An O atom (bonded to 2 In and 1 Zn; to 2 In and 2 Zn without the defect; 2.82 Å from the defect) at an O vacancy (charge +2; the missing O was bonded to 1 In and 2 Zn; nearest metals In at 2.2 Å, Zn at 2.7 Å, Zn at 2.8 Å, Zn at 2.8 Å and Zn at 3.0 Å) in amorphous In-Ga-Zn-O (In:Ga:Zn = 5:1:6) was studied in LAK on r2SCAN geometries (remark: such values missed their lab check; a learned potential made the glass; includes a lasting rearrangement of the glass; the sign means little, as η is near 1), where its electric quadrupole coupling constant C_Q of the O-17 nucleus equals -4.07 MHz.
Within optB88-vdW//rev-vdW-DF2, the reaction SiClN(CH3)2* → N(CH3)2* + SiCl* on Mo/Si-terminated tetragonal MoSi2(110) (remark: the same calculation in rev-vdW-DF2 missed its lab check) is found to have an activation energy (E_a) relative to the adsorbed reactant state of 0.88 eV.
Within RPBE ΔSCF on r2SCAN+rVV10 geometries, a surface Co atom (bonded to 9 Co, and to S of the adsorbate; 0.1 Å above the adsorbate-free surface's top heavy atom; one of 2 alike) beside intact adsorbed PhSH on pristine Co(0001) (θ = 1.19 nm⁻²) (remark: its lab check passed, but had no case like this; its calibration, in a metal, may not carry over; at best metastable, as a reacted form is lower; about the mean of a spin-split line) is found to have a Co 2p3/2 core-level binding energy (CLBE, Fermi-level reference, aligned to one measured peak) of 778.18 eV.
Within HSE06 on r2SCAN geometries, an O atom (bonded to 3 In; 3.23 Å from the defect) at interstitial H (charge -1; as H on metal; nearest metals In at 1.8 Å, In at 1.9 Å, In at 3.0 Å, In at 3.1 Å and In at 3.1 Å) in amorphous InGaO_x (In/Ga = 3/1) (remark: such values missed their lab check; a learned potential made the glass; usually not the lowest form at this charge) is found to have an electric quadrupole coupling constant C_Q of the O-17 nucleus of 5.42 MHz.
Within rev-vdW-DF2, the transition state for diffusion of O into the Ni/Si-terminated NiSi(010) surface (axes b < a < c, the most weakly bound atom of an adsorbed layer of 5.2 O atoms/nm² (3 per cell), with the others left on the surface, between its most stable site on the surface and that up to 2.15 Å deep) is found to have a smaller of the two oxygen normal-mode frequencies transverse to the reaction path with the host immobilized of 255 cm⁻¹ and a higher of the two O vibrational frequencies perpendicular to the path (host atoms fixed) of 558 cm⁻¹.
The reaction O-H* + O-Ti(OMe)3* → (O)2Ti(OMe)2* + MeOH (later ligand exchange; following O-H* + Ti(OMe)4 → O-Ti(OMe)3* + MeOH; the grafted Ti is bonded to one O and one OH of the surface) on hydroxylated (001) surface of anatase TiO2, bearing 4.7 terminal OH groups per square nanometre (1.28 nm² simulation cell) was studied in ωB97M-V//r2SCAN+rVV10 (remark: not checked against measurements; may be largely strain), where its ΔE_rxn (adsorbed products, before desorption) equals 0.74 eV.
Within HSE06 on r2SCAN geometries, rutile GeO2 (P42/mnm) with Ti on 6.25% of the Ge sites (2.2×10²¹ cm⁻³) (periodic array of neutral dopants, at the undoped r2SCAN lattice, no spin-orbit coupling) (remark: not checked against measurements) is found to have a centroid of the second-lowest Ti d resonance in the conduction band, measured from the valence band maximum of 4.72 eV, an E − E_V at the bottom of the second-lowest Ti d conduction-band level of 4.60 eV, a highest energy of the second Ti d-like level from the bottom in the conduction band above the top of the valence band of 4.83 eV, a filling of the second-lowest Ti d level in the conduction band of 0.0 % and a Ti weight of the second-lowest Ti d level in the CB of 84 %.
An O atom (neighbours Zn at 1.97 Å (which has 4 O), Ga at 1.99 Å (4 O), Zn at 2.02 Å (4 O), Zn at 2.03 Å (4 O); 3.78 Å from the defect) at an O vacancy with one H 4.0 Å away (charge -1; as H on metal; the missing O was bonded to 1 Ga and 2 Zn; the metals nearest to the vacant site are Zn at 1.4 Å, Zn at 1.7 Å, Ga at 2.1 Å, Ga at 3.1 Å and Zn at 3.2 Å) in amorphous GaZnO_x (Ga/Zn = 1/2) was studied in LAK on r2SCAN geometries (remark: such values missed their lab check; a learned potential made the glass; metals trap two of the electrons, and in HSE06 such forms are almost never as stable as charge +1), where its electric quadrupole coupling constant C_Q of the O-17 nucleus equals 2.02 MHz and its quadrupolar asymmetry parameter η_Q equals 0.71.
Within HSE, the Lu–Sn complex (Lu_Hf–Sn_Hf) in monoclinic hafnia (space group P21/c) (charge 0, spin 1/2, about C1 symmetry, nucleus: O with 3 Hf at 2.15 to 2.21 Å and 1 O at 2.24 Å, with the most spin) is found to have a p-orbital spin population in the atom's PAW sphere of 0.487 electrons.
The Ag–Mg complex (Ag_Zn–Mg_Zn) in B4 zinc(II) oxide (charge 0, spin 1/2, about C1 symmetry, nucleus: Ag with 4 O at 2.08 to 2.29 Å, part of the defect and with the most spin) was studied in r2SCAN on HSE06 geometries (remark: transition-metal guests' couplings missed their lab check; the orbital term is left out, and may be large), where its isotropic hyperfine coupling constant of ¹⁰⁷Ag equals 38.1 MHz and its silver-107 anisotropic hyperfine interaction parameter b (with A∥ = a + 2b) equals -21.2 MHz.
Within r²SCAN, Cu on the Si site at the tetragonal MoSi2(110)/Si-terminated 3C-SiC(111) coincidence interface (most compressed Si site, solute density 1/0.71 nm⁻², coincidence cell 4:9, twist 0.1°, ε(SiC) = -2%, -2.3%) (remark: not checked against measurements; an idealized interface, with no sites tried inside the SiC) is found to have an E_seg vs. substitutional solute in bulk MoSi2 (E_seg < 0: segregation favored) of 0.88 eV.
Within PBEsol ΔSCF on r2SCAN geometries, the P–vacancy complex (P_S–V_Mo) in 2H-molybdenum disulphide (space group P63/mmc) (2H polytype, at the measured lattice, charge -3, atom: S with 1 P at 2.08 Å and 2 Mo at 2.42 Å, 1.9 Å from the defect) (remark: such values missed their lab check, which had only other elements; an unsure alignment) is found to have an E_B(S 2p) − E_B(S 2p, perfect crystal) of -0.73 eV.
the decomposition of surface-bound SiCl4 to surface-bound SiCl3 and chlorine adatom on Mo(111) was studied in r2SCAN+rVV10//rev-vdW-DF2 (remark: the same calculation in rev-vdW-DF2 missed its lab check; it probably has a faster way to split; no saddle, as the path falls straight to the products; a reactant or product has no intact minimum; further bonds break past the saddle), where its highest energy on the proposed pathway, relative to the vapour-phase reactant equals -0.83 eV.
Within r²SCAN, the As–Be complex (As_N–Be_i) in hexagonal gallium(III) nitride (q = +2, point group Cs) is found to have an average distance between the defect Be atom and 3 neighboring N atoms of 1.707 angstrom and a total spin moment m_spin of 0 μB.
Within LAK on r2SCAN geometries, a Ga atom (neighbours O at 1.87, 1.90, 1.92 and 2.01 Å; H at 1.78 Å; nearest metal Ga at 3.13 Å; 1.78 Å from the defect) at an O vacancy with one H 4.2 Å away (charge -1; as H on metal; the missing O was bonded to 1 In and 2 Ga; the metals nearest to the vacant site are Zn at 1.7 Å, In at 1.8 Å, In at 2.3 Å, In at 2.4 Å and Ga at 3.5 Å) in amorphous In-Ga-Zn oxide (In:Ga:Zn = 4:1:1) (remark: such values missed their lab check; a learned potential made the glass; metals trap two of the electrons, and in HSE06 such forms are almost never as stable as charge +1) is found to have a ⁷¹Ga NMR quadrupolar coupling parameter C_Q of 9.2 MHz and a quadrupolar asymmetry parameter η_Q of 0.52.
The reaction Ga(CH3)3(g) → Ga(CH3)2* + CH3* (dissociative adsorption; Ga(CH3)2 goes to the As atom and CH3 to the Ga atom) at two bonded surface atoms (bare Ga and bare As) on clean (111)A surface of GaAs with 2×2 reconstruction (1.66 nm² simulation cell) was studied in transition-state theory on r2SCAN+rVV10 (remark: this method missed its lab check on barriers), where its lg(r/s⁻¹) per free surface site, gas → TS, 1 Torr, 400 °C equals 2.9, its lg(r/s⁻¹) per free surface site, gas → TS, 1 Torr, 550 °C equals 2.2, its lg(r/s⁻¹) per free surface site, gas → TS, 1 Torr, 700 °C equals 1.7, its log10 k_ads→TS (k in s⁻¹) at 400 °C equals 10.8, its log10 k_ads→TS (k in s⁻¹) at 550 °C equals 10.9 and its log10 k_ads→TS (k in s⁻¹) at 700 °C equals 10.9.